Nb6CuAsP (P-6) by MACE-MPA-0 (machine-learned potential) (remark: doubtful: the cell is unstable against strain in DFT) -> bulk modulus 184 GPa
hexagonal NbAu₂ (P6/mmm), Na_Nb defect, substitution level 1/9 by r2SCAN+SOC (remark: doubtful: it includes the strain energy of another functional's geometry) -> substitution energy 0.5 eV
orthorhombic Ag₂SiSeTe₂ (Cmc2₁) by DFT-PBEsol -> volume 27 Å³ per atom
V2W5 (C2/m) by r2SCAN+SOC (remark: doubtful: it includes the strain energy of another functional's geometry) -> formation energy -0.1 eV per atom
monoclinic Mg₂HgTe₃ (Cc) by r2SCAN-L -> calculated widest gap near the Fermi level 1.550 eV, calculated gap between filled and empty levels 1.550 eV
orthorhombic InGa₄P₄Sb (Imm2), neutral Ga_P defect (next to 4 Ga), 30-atom host supercell by DFT (LDA) (remark: doubtful) -> net spin moment of the cell 0.180 μB, largest spin moment on one atom 0.032 μB
cubic KSrRhH₆ (F4̄3m), (110) face, 8.1 Å slab by rev-vdW-DF2 (remark: doubtful: it includes the strain energy of another functional's geometry) -> surface energy 0.5 J/m²
tetragonal Hf₂MoPt (P4/mmm) by DFT-r2SCAN -> density of states within about 0.4 eV of the Fermi level 0.618 states/eV per atom
BaAu2O2 (I41/amd), neutral O vacancy, 30-atom cell, from the pure elements by DFT-HSE06 -> formation energy 2.1 eV
tetragonal Ca₄ZnO₅ (I4) by DFT-PBEsol -> lowest optical phonon at the zone centre (negative if imaginary) 101.8 cm⁻¹
hexagonal Zr₆GaAl (P6̄m2) by DFT (LDA) -> density of states within about 0.4 eV of the Fermi level 0.920 states/eV per atom
Mg2Cd2S3Se (Cm), (010) surface, 10.3 Å film by PBEsol+D3(BJ) -> electron affinity 3.9 eV
cubic Pt₆AlIn (Fm3̄m) by SCAN+rVV10 -> formation energy -0.6 eV per atom
Y8Sb3Te4 (C2/m) by DFT-HSE06 -> density of states within about 0.4 eV of the Fermi level 0.392 states/eV per atom
orthorhombic SrCrMn₂F₈ (Cmmm) by r2SCAN+rVV10 (remark: not the ground state; doubtful: it includes the strain energy of another functional's geometry) -> formation energy -3.1 eV per atom
tetragonal K₂Li₂SSe (P4mm), neutral v_K defect (14-fold site), 24-atom simulation cell, with respect to the elemental phases by PET-OMat-S+D3(BJ) (machine-learned potential) -> formation energy 2.6 eV